DFT results

## tetragonal-phase (P4mm) BaTiO₃(001) with RuO₂-terminated SrRuO₃(001) top and bottom contacts shorted together, BaO-terminated film of 21 cation planes, cubic perovskite SrRuO₃ electrodes coherently strained to the film, sharp interfaces, monodomain
r²SCAN+rVV10 results
remark: not checked against measurements
minimum in-plane principal strain applied to the electrode to match the film (positive for tension): 1.2 %
algebraically larger principal strain of the electrode made commensurate with the film (compression negative): 1.2 %

## (0001)-oriented wurtzite Al₀.₈₆Sc₀.₁₄N between shorted (111)-oriented platinum electrodes, single-domain ordered-alloy slab with 8 cation planes, minority cations forming zigzag chains, fcc platinum strained to fit the slab, atomically abrupt interfaces
r²SCAN+rVV10 results
remark: not checked against measurements
minimum in-plane principal strain applied to the electrode to match the film (positive for tension): 0.3 %
algebraically larger principal strain of the electrode made commensurate with the film (compression negative): 0.6 %

## shorted BaTiO₃-based FeCAP (P4mm phase, (001) orientation) with Al(001) electrodes, 16 cation planes thick, ending in TiO2 below and BaO above, fcc Al strained to fit the film, abrupt single-domain model
r²SCAN+rVV10 results
remark: not checked against measurements
minimum in-plane principal strain applied to the electrode to match the film (positive for tension): -0.5 %
algebraically larger principal strain of the electrode made commensurate with the film (compression negative): -0.5 %

## shorted PbZr₀.₅Ti₀.₅O₃-based FeCAP (P4mm phase, (001) orientation) with Pt(001) electrodes, 17 cation planes thick, ending in (Zr,Ti)O2, ordered alloy, fcc Pt strained to fit the film, abrupt single-domain model
r²SCAN+rVV10 results
remark: not checked against measurements
minimum in-plane principal strain applied to the electrode to match the film (positive for tension): 1.3 %
algebraically larger principal strain of the electrode made commensurate with the film (compression negative): 1.3 %

## (001)-oriented polar orthorhombic HfO₂ (space group Pca2_1) between short-circuited nitrogen-terminated MoN(0001) electrodes, single-domain slab with 8 cation planes, MoN in the NiAs structure strained to fit it, atomically abrupt interfaces, polarization measured from the cubic fluorite structure
r²SCAN+rVV10 results
remark: not checked against measurements
minimum in-plane principal strain applied to the electrode to match the film (positive for tension): 5.4 %
algebraically larger principal strain of the electrode made commensurate with the film (compression negative): 5.7 %

## shorted PbTiO₃-based FeCAP (P4mm phase, (001) orientation) with Pt(001) electrodes, 25 cation planes thick, ending in TiO2, fcc Pt strained to fit the film, abrupt single-domain model
r²SCAN+rVV10 results
remark: not checked against measurements
minimum in-plane principal strain applied to the electrode to match the film (positive for tension): -1.4 %
algebraically larger principal strain of the electrode made commensurate with the film (compression negative): -1.4 %

## orthorhombic (Pca2_1) HfO₂(001) ferroelectric capacitor with Al(111) electrodes at zero bias, 8 cation monolayers, single-domain state, abrupt contacts to face-centred cubic Al strained onto the film, P defined relative to centrosymmetric cubic fluorite
r²SCAN+rVV10 results
remark: not checked against measurements
minimum in-plane principal strain applied to the electrode to match the film (positive for tension): -7.3 %
algebraically larger principal strain of the electrode made commensurate with the film (compression negative): 2.7 %

## shorted BaTiO₃-based FeCAP (P4mm phase, (001) orientation) with Pt(001) electrodes, 13 cation planes thick, ending in TiO2, fcc Pt strained to fit the film, abrupt single-domain model
r²SCAN+rVV10 results
remark: not checked against measurements
minimum in-plane principal strain applied to the electrode to match the film (positive for tension): 0.8 %
algebraically larger principal strain of the electrode made commensurate with the film (compression negative): 0.8 %